Task: estimate the r²SCAN+rVV10 result for BePH (C2/m, #12).
Answer: hole mass (along b) 1.2 m_e, hole mass (at 13° from a) 1.5 m_e and hole mass (at 13° from the normal to the ab plane) 5.9 m_e

Q: What does r²SCAN+rVV10 give for Ba3AsN (P63/mmc, #194)?
A: The hole mass (in the ab plane) is 0.58 m_e and the hole mass (along c) is 0.22 m_e.

Q: What does r2SCAN give for YbBi2O4Br (P4/mmm, #123)?
A: The hole mass (in the ab plane) is 4.6 m_e and the hole mass (along c) is 3.5 m_e.

Task: estimate the r2SCAN result for BaCaOsO6 (P312, #149).
Answer: hole mass (in the ab plane) 4.2 m_e and hole mass (along c) 4.6 m_e